cubic manganese nickel copper arsenide (Mn₄Ni₃CuAs₄) [P4̄3m, No. 215]; r2SCAN; largest atomic moment 3.85 μB; magnetisation 1.09 T; size of the spin polarisation at Fermi level 92 %; lead of parallel spins over the best other order 123 meV per magnetic atom
orthorhombic Co₃TeCl₄ [I2₁2₁2₁, No. 24]; r2SCAN+U; largest atomic moment 2.55 μB; magnetisation 0.00 T; lead of parallel spins over the best other order -44 meV per magnetic atom
monoclinic Fe₃(PO₄)₂F₂ [C2, No. 5]; r2SCAN+U; largest atomic moment 3.96 μB; magnetisation 0.00 T; lead of parallel spins over the best other order -26 meV per magnetic atom
orthorhombic barium europium gold antimonide (BaEu₂Au₂Sb₂) [Immm, No. 71]; PBE; largest atomic moment 6.77 μB; magnetisation 0.75 T; size of the spin polarisation at Fermi level 84 %; lead of parallel spins over the best other order 4 meV per magnetic atom
monoclinic K₄Cr₅Se₇S₃ [Cm, No. 8]; r2SCAN (remark: the magnetic order is undecided); largest atomic moment 2.85 μB; magnetisation 0.37 T; size of the spin polarisation at Fermi level 83 %; lead of parallel spins over the best other order 1 meV per magnetic atom
tetragonal samarium manganese silicide (SmMnSi) [P4/nmm, No. 129]; r2SCAN (remark: 4f moments left out); largest atomic moment 3.69 μB; magnetisation 0.00 T; size of the spin polarisation at Fermi level 0.0 %; lead of parallel spins over the best other order -180 meV per magnetic atom
orthorhombic CsMnO₂(OH) [Cmcm, No. 63]; r2SCAN+U; largest atomic moment 2.52 μB; magnetisation 0.00 T; lead of parallel spins over the best other order -64 meV per magnetic atom
rhombohedral sodium manganese cadmium phosphide (NaMnCd₃P₃) [R3m, No. 160]; r2SCAN+rVV10; largest atomic moment 4.00 μB; magnetisation 0.00 T; lead of parallel spins over the best other order -338.1 meV per magnetic atom